DFT results

## Sn2SSe3 (P21/m), sheet, 3 layers
r2SCAN+D3(BJ) results
cleavage energy Ecl: 0.30 J/m2

## half-Heusler YAuPb, (110) facet, 9.5 Å film
PET-MAD-S 1.6 (machine-learned potential) results
surface energy σ: 1.08 J/m2